Calculated properties

Calculations on cubic TiCoBi [F-43m] with LDA yield an elastic constant C44 of 51.99 GPa, a Poisson's ratio (Hill average) of 0.313, a longitudinal speed of sound in a polycrystal of 4.796 km/s, a transverse speed of sound in a polycrystal of 2.502 km/s and an elastic Debye temperature of 324.1 K. With MACE-MPA-0 (machine-learned potential), we obtain for TaNi7 [P-6m2] an elastic constant C44 of 64.17 GPa, a Poisson's ratio (Hill average) of 0.338, a longitudinal speed of sound in a polycrystal of 5.371 km/s, a transverse speed of sound in a polycrystal of 2.657 km/s and an elastic Debye temperature of 391.4 K. With PET-OMat-S (machine-learned potential), we obtain for tetragonal CoPtAgAl3 [I4/mmm] an elastic constant C44 of 53.30 GPa, a Poisson's ratio (Hill average) of 0.370, a longitudinal speed of sound in a polycrystal of 4.510 km/s, a transverse speed of sound in a polycrystal of 2.046 km/s and an elastic Debye temperature of 282.0 K. With PET-MAD-S 1.6 (machine-learned potential), we obtain for rhombohedral LaInS2 [R-3m] an elastic constant C44 of 16.94 GPa, a Poisson's ratio (Hill average) of 0.322, a longitudinal speed of sound in a polycrystal of 3.962 km/s, a transverse speed of sound in a polycrystal of 2.031 km/s and an elastic Debye temperature of 220.2 K. With PET-OMAD-S (machine-learned potential), we obtain for AlW4Mo5 [P4/mmm] an elastic constant C44 of 94.15 GPa, a Poisson's ratio (Hill average) of 0.330, a longitudinal speed of sound in a polycrystal of 5.301 km/s, a transverse speed of sound in a polycrystal of 2.672 km/s and an elastic Debye temperature of 358.6 K. With PBEsol, we obtain for Cd5ZnS4Te2 [P3m1] an elastic constant C44 of 12.78 GPa, a Poisson's ratio (Hill average) of 0.370, a longitudinal speed of sound in a polycrystal of 3.751 km/s, a transverse speed of sound in a polycrystal of 1.706 km/s and an elastic Debye temperature of 191.4 K. With PET-OMAD-S (machine-learned potential), we obtain for rhombohedral B5P2AsSb2 [R3m] (ordered R3m structure with 12% unlike-atom pairs) an elastic constant C44 of 81.66 GPa, a highest zone-centre vibration of the computed cell of 766.3 cm⁻¹, an energy relative to the R3m order with 25% unlike pairs of 1.574 meV/atom, a Poisson's ratio (Hill average) of 0.211, a Vickers hardness (empirical estimate) of 13.96 GPa and a longitudinal speed of sound in a polycrystal of 7.092 km/s. Calculations on AlSc4N5 [R-3m] with PET-OMat-S (machine-learned potential) yield an elastic constant C44 of 131.4 GPa, a Poisson's ratio (Hill average) of 0.216, a longitudinal speed of sound in a polycrystal of 9.566 km/s, a transverse speed of sound in a polycrystal of 5.754 km/s and an elastic Debye temperature of 854.1 K. Calculations on rhombohedral HgZn4SSe4 [R3m] with PET-MAD-S 1.6 (machine-learned potential) yield an elastic constant C44 of 22.97 GPa, a Poisson's ratio (Hill average) of 0.308, a longitudinal speed of sound in a polycrystal of 4.037 km/s, a transverse speed of sound in a polycrystal of 2.127 km/s and an elastic Debye temperature of 247.7 K. Calculations on tetragonal Cd2SeO [P-4m2] with PBEsol+U yield an elastic constant C44 of 14.16 GPa, a Poisson's ratio (Hill average) of 0.408, a longitudinal speed of sound in a polycrystal of 3.731 km/s, a transverse speed of sound in a polycrystal of 1.472 km/s and an elastic Debye temperature of 179.8 K. With r2SCAN, we obtain for tetragonal CuTlTe2 [P-4m2] an elastic constant C44 of 23.70 GPa, a Poisson's ratio (Hill average) of 0.332, a longitudinal speed of sound in a polycrystal of 3.101 km/s, a transverse speed of sound in a polycrystal of 1.554 km/s and an elastic Debye temperature of 164.3 K. Calculations on TiZnCu [P6/mmm] with PET-OMAD-S (machine-learned potential) yield an elastic constant C44 of 40.49 GPa, a Poisson's ratio (Hill average) of 0.291, a longitudinal speed of sound in a polycrystal of 5.267 km/s, a transverse speed of sound in a polycrystal of 2.860 km/s and an elastic Debye temperature of 398.6 K. With PET-OMat-S (machine-learned potential), we obtain for tetragonal W2RuCo [P4/mmm] an elastic constant C44 of 152.0 GPa and a Poisson's ratio (Hill average) of 0.328. Calculations on hexagonal HgCdTe2 [P6_3mc] with PBEsol yield an elastic constant C44 of 11.64 GPa, a Poisson's ratio (Hill average) of 0.353, a longitudinal speed of sound in a polycrystal of 2.948 km/s, a transverse speed of sound in a polycrystal of 1.406 km/s and an elastic Debye temperature of 144.7 K. Calculations on tetragonal CuIn2SbSe2 [I-4m2] with MACE-MPA-0 (machine-learned potential) yield an elastic constant C44 of 25.70 GPa, a Poisson's ratio (Hill average) of 0.330, a longitudinal speed of sound in a polycrystal of 3.562 km/s, a transverse speed of sound in a polycrystal of 1.793 km/s and an elastic Debye temperature of 195.1 K. Calculations on trigonal Ir5Co7 [P3m1] with MACE-MPA-0 (machine-learned potential) (remark: not the ground state) yield an elastic constant C44 of 103.8 GPa, a Poisson's ratio (Hill average) of 0.289, a longitudinal speed of sound in a polycrystal of 5.508 km/s, a transverse speed of sound in a polycrystal of 3.001 km/s and an elastic Debye temperature of 427.2 K.